C at the Σ11 (113)[1-10] symmetric tilt grain boundary in fcc Ir, solute coverage 1.17 atoms/nm² | DFT-r2SCAN (remark: this method missed its lab check) | ΔE_seg of the lowest-energy segregation site vs. the most stable bulk Ir site (negative = favourable) -0.56 eV